Simulation summary

formula & symmetry & theory & result \\
\hline
BInIrNi2 & #123 & r²SCAN & sizes of spin moments (with spin-orbit coupling, Ni) 0.25 μB \\
K3Ce2AcS6 & C2/m & r2SCAN+rVV10 & sizes of spin moments (with spin-orbit coupling, Ce) 0.99 μB \\